At the RPA, on RPBE's structures level, a (1 1 0) slab of Al$_2$PdLi (Fm$\bar{3}$m) (sites: 2) shows an adsorption energy of CO in the RPA of -0.23 eV. At the RPA, on RPBE's structures level, a (1 0 0) slab of PdBa$_2$GeSi$_2$ (P2$_1$) shows an adsorption energy of CO in the RPA of -0.18 eV. According to RPA, on RPBE's structures, a (1 1 0) slab of zirconium diphosphide (I4/mcm) (sites: 2) has an adsorption energy of CO in the RPA of -0.57 eV. According to RPA, on RPBE's structures, the (100) surface of TiRh3Al2 (C2/m) (sites: 2) has an adsorption energy of CO in the RPA of -1.32 eV. According to RPA, on RPBE's structures, the (0001) surface of Ti2P3 (P63/mmc) (sites: 1) has an adsorption energy of CO in the RPA of 0.10 eV. At the the study of adsorption in the RPA (on RPBE's orbitals and r2SCAN+rVV10's structures) level, a (1 0 0) slab of Al$_2$HgS$_4$ (I$\bar{4}$) (sites: 1) shows an adsorption energy of CO in the RPA of -0.57 eV. At the RPA, on RPBE's structures level, the (011) surface of HfNb2C2 (Immm) shows an adsorption energy of CO in the RPA of -1.98 eV. According to RPA, on RPBE's structures, a (10$\bar{1}$4) slab of TiHfN$_2$ (R$\bar{3}$m) (sites: 2) has an adsorption energy of CO in the RPA of -0.53 eV.